Computed values

Calculations on monoclinic Nb6C5 (space group C2/m) with r2SCAN+rVV10 yield a ρ of 7.67 g/cm³, an energy above the convex hull of competing phases of -63 meV atom⁻¹, an E_coh of 7.92 eV per atom and a Fermi-level density of states of 0.35 per eV per atom.
With r2SCAN+D4, we obtain for Zr2PSe2 (space group R-3m) a ρ of 5.45 g/cm³, an energy above the convex hull of competing phases of 6 meV atom⁻¹ and a Fermi-level density of states of 0.30 per eV per atom.
Calculations on FeIr4 (space group I4/m) with r²SCAN yield a ρ of 19.77 g/cm³, an energy above the convex hull of competing phases of 16 meV atom⁻¹, an E_coh of 6.68 eV per atom and a Fermi-level density of states of 0.64 per eV per atom.
With r²SCAN, we obtain for LaYO2 (space group R-3m) a ρ of 5.13 g/cm³, an energy above the convex hull of competing phases of 132 meV atom⁻¹ and a Fermi-level density of states of 0.15 per eV per atom.
Calculations on PrHgSn2 (space group P4/mmm) with r2SCAN+rVV10 yield a ρ of 9.31 g/cm³, an energy above the convex hull of competing phases of 7 meV atom⁻¹ and a Fermi-level density of states of 0.51 per eV per atom.
With r2SCAN+U+rVV10, we obtain for Ba16CaMn7I48 (space group P-1) a ρ of 5.00 g/cm³ and an energy above the convex hull of competing phases of 5 meV atom⁻¹.
Calculations on Na2CuAl2 (space group R-3m) with r²SCAN yield a ρ of 2.13 g/cm³, an energy above the convex hull of competing phases of 122 meV atom⁻¹, an E_coh of 2.65 eV per atom and a Fermi-level density of states of 0.39 per eV per atom.
Calculations on Hg27PS26 (space group F-43m) with HSEsol yield a ρ of 7.73 g/cm³ and an energy above the convex hull of competing phases of 23 meV atom⁻¹.
Calculations on ZnAl10O16 (space group R3m) with r2SCAN+rVV10 yield a ρ of 3.94 g/cm³, an energy above the convex hull of competing phases of 35 meV atom⁻¹ and an E_coh of 6.36 eV per atom.
Experiment gives Ge2As2Te5 (P-3m1) a density of 6.3 g/cm³ (trigonal, X-ray density). With r2SCAN+rVV10, we obtain for Ge2As2Te5 (space group P-3m1) a ρ of 6.31 g/cm³, an energy above the convex hull of competing phases of 30 meV atom⁻¹ and an E_coh of 2.98 eV per atom.
With r²SCAN, we obtain for Ho2Rh3Si5 (space group Ibam) a ρ of 8.01 g/cm³, an energy above the convex hull of competing phases of -20 meV atom⁻¹ and a Fermi-level density of states of 0.37 per eV per atom.
As measured, BaPuO3 (perovskite type) has a density of 8.385 g/cm³ (X-ray cell volume). With r²SCAN, we obtain for orthorhombic perovskite BaPuO3 a ρ of 8.47 g/cm³, an energy above the convex hull of competing phases of -25 meV atom⁻¹ and an E_coh of 6.10 eV per atom.